Relaxed structures from a DFT study of an ordered monolayer of the amine C10H6F17N (R-NH2 → RNH2*, R = 1H,1H,2H,2H-perfluorodecyl) on bare Cu2O(111)

They can include metastable forms, forms that only their symmetry keeps from distorting, and reference structures, such as a clean host or a free molecule. Many lattices were held, and may come from another functional. Learned potentials proposed many of the starting structures, and made any amorphous part.

A slab (20 C, 48 Cu, 34 F, 12 H, 2 N and 24 O atoms), relaxed in rev-vdW-DF2 with the first 36 atoms held:
140
Lattice="-2.9912 15.5427 0 -5.9824 0 0 0 0 42" pbc="T T F"
O -2.482 1.739 1
O -5.474 6.92 1
O -2.482 12.101 1
Cu -1.04 2.603 1.627
Cu -4.031 7.784 1.627
Cu -7.022 12.965 1.627
Cu -2.604 0.077 1.687
Cu -3.858 2.662 1.716
Cu -5.595 5.258 1.687
Cu -6.849 7.843 1.716
Cu -2.604 10.439 1.687
Cu -3.858 13.024 1.716
O -5.477 3.472 2.111
O -2.486 8.653 2.111
O -5.477 13.834 2.111
Cu -2.011 4.684 2.224
Cu -5.002 9.865 2.224
Cu -7.993 15.046 2.224
O -0.15 0.395 3.472
O -3.141 5.576 3.472
O -6.132 10.757 3.472
Cu -5.933 3.676 3.914
Cu -2.941 8.857 3.914
Cu -5.933 14.038 3.914
Cu -4.649 1.229 4.211
Cu -1.657 1.218 4.158
Cu -4.649 6.399 4.158
Cu -1.658 6.41 4.211
Cu -7.64 11.579 4.158
Cu -4.649 11.591 4.211
Cu -3.211 3.872 4.253
Cu -6.202 9.053 4.253
Cu -3.211 14.234 4.253
O -3.14 2.11 4.836
O -6.132 7.291 4.836
O -3.14 12.472 4.836
O -6.242 3.817 5.772
O -3.175 9.009 5.768
O -6.286 14.236 5.762
Cu -7.646 9.876 6.448
Cu -6.207 12.488 6.412
Cu -6.26 2.102 6.544
Cu -4.753 4.694 6.513
Cu -1.739 4.7 6.517
Cu -3.203 7.303 6.544
Cu -4.641 9.892 6.496
Cu -7.778 15.073 6.523
Cu -4.795 15.074 6.519
Cu -3.257 2.071 6.674
Cu -6.166 7.295 6.684
Cu -3.339 12.572 6.692
O -6.147 10.761 7.13
O -3.249 5.562 7.229
O -0.308 0.362 7.274
O -3.355 2.084 8.519
O -6.198 7.349 8.537
O -3.598 12.69 8.551
Cu -1.757 8.362 8.814
Cu -6.879 11.402 8.76
Cu -4.924 3.018 8.896
Cu -1.802 3.058 8.873
Cu -6.272 5.53 8.926
Cu -4.623 8.279 8.876
Cu -3.345 10.9 8.995
Cu -3.47 0.311 9.062
Cu -0.391 0.543 9.131
Cu -3.36 5.463 9.087
Cu -5.202 13.408 9.169
Cu -8.046 13.492 9.244
O -3.203 9.189 9.58
O -6.349 3.861 9.696
O -6.582 14.28 10.003
N -0.608 0.951 11.024
H -0.68 1.983 11.002
N -3.477 5.204 11.006
H -3.564 4.184 11.107
H -2.6 7.7 11.05
H -1.524 0.585 11.318
H -1.415 5.418 11.345
H -4.372 5.583 11.348
H -4.557 0.76 11.53
F -6.899 9.885 11.616
C -2.352 5.688 11.858
C -5.535 0.525 11.978
C -2.486 7.195 12.029
F -6.091 7.467 12.103
H -8.566 14.971 12.059
F -5.805 3.376 12.545
H -3.385 7.443 12.618
C -7.284 7.803 12.731
H -2.369 5.181 12.837
C -7.352 9.367 12.8
F -2.677 9.736 12.971
F -5.312 11.835 12.97
F -3.8 2.611 13.116
F -7.494 12.113 13.288
C -5.668 1.145 13.378
C -5.15 2.565 13.456
H -0.737 1.147 13.704
C -6.353 11.571 13.81
F -4.843 5.391 13.986
F -7.182 7.318 14.027
F -5.287 9.442 13.994
C -6.528 10.011 13.955
H -5.1 0.543 14.103
F -6.256 14.386 14.059
F -4.251 13.78 14.778
C -5.307 3.223 14.864
F -0.665 3.41 15.086
F -3.234 4.362 15.127
C -4.581 4.594 15.068
F -7.168 9.757 15.137
C -5.585 13.756 15.074
C -6.069 12.266 15.182
F -2.347 1.111 15.367
F -3.646 7.183 15.619
F -4.833 2.343 15.799
F -5.104 11.559 15.836
F -7.218 12.254 15.924
F -6.24 5.911 16.175
C -5.006 5.368 16.369
C -5.831 14.56 16.399
C -2.092 0.382 16.486
F -7.165 14.834 16.5
F -0.76 0.206 16.598
C -4.002 6.513 16.754
F -5.423 8.399 17.113
F -2.891 5.941 17.303
F -5.072 4.478 17.403
F -5.441 13.803 17.464
F -2.53 1.068 17.558
F -2.54 8.785 17.573
C -4.584 7.552 17.777
F -4.368 10.623 18.305
C -3.474 8.397 18.493
F -5.299 6.884 18.73
C -3.999 9.687 19.204
F -2.87 7.623 19.437
F -5.057 9.396 19.995
F -3.007 10.195 19.968

A slab (48 Cu and 24 O atoms), relaxed in rev-vdW-DF2 with the first 36 atoms held:
72
Lattice="-2.9912 15.5427 0 -5.9824 0 0 0 0 42" pbc="T T F"
O -2.482 1.739 1
O -5.474 6.92 1
O -2.482 12.101 1
Cu -1.04 2.603 1.627
Cu -4.031 7.784 1.627
Cu -7.022 12.965 1.627
Cu -2.604 0.077 1.687
Cu -3.858 2.662 1.716
Cu -5.595 5.258 1.687
Cu -6.849 7.843 1.716
Cu -2.604 10.439 1.687
Cu -3.858 13.024 1.716
O -5.477 3.472 2.111
O -2.486 8.653 2.111
O -5.477 13.834 2.111
Cu -2.011 4.684 2.224
Cu -5.002 9.865 2.224
Cu -7.993 15.046 2.224
O -0.15 0.395 3.472
O -3.141 5.576 3.472
O -6.132 10.757 3.472
Cu -5.933 3.676 3.914
Cu -2.941 8.857 3.914
Cu -5.933 14.038 3.914
Cu -4.649 1.229 4.211
Cu -1.657 1.218 4.158
Cu -4.649 6.399 4.158
Cu -1.658 6.41 4.211
Cu -7.64 11.579 4.158
Cu -4.649 11.591 4.211
Cu -3.211 3.872 4.253
Cu -6.202 9.053 4.253
Cu -3.211 14.234 4.253
O -3.14 2.11 4.836
O -6.132 7.291 4.836
O -3.14 12.472 4.836
O -6.342 14.222 5.739
O -6.137 3.844 5.775
O -3.269 9.038 5.757
Cu -6.243 2.081 6.393
Cu -3.18 7.282 6.391
Cu -7.739 9.898 6.439
Cu -6.236 12.458 6.363
Cu -4.625 4.701 6.46
Cu -1.613 4.735 6.509
Cu -4.741 9.911 6.499
Cu -7.844 15.072 6.453
Cu -4.88 15.106 6.481
Cu -3.096 2.244 6.7
Cu -6.319 7.41 6.692
Cu -3.421 12.577 6.692
O -0.372 0.37 7.179
O -3.13 5.567 7.168
O -6.251 10.751 7.177
O -6.59 7.603 8.542
O -3.86 12.813 8.519
O -3.002 2.415 8.569
Cu -7.234 11.64 8.552
Cu -3.822 6.419 8.725
Cu -5.853 1.286 8.784
Cu -3.453 0.668 9.044
Cu -6.241 5.844 9.044
Cu -2.201 8.447 9.03
Cu -3.645 11.036 9.026
Cu -5.492 13.601 8.98
Cu -4.544 3.337 9.093
Cu -1.414 3.256 9.062
Cu -5.04 8.484 9.084
Cu -8.318 13.729 9.077
O -6.85 14.573 9.73
O -6 4.194 9.768
O -3.599 9.37 9.751
